DFT results

With MACE-MPA-0 (machine-learned potential), we obtain for Zr4TiHf3O4 (P3m1, trigonal) a formation energy of -1.79 eV per atom.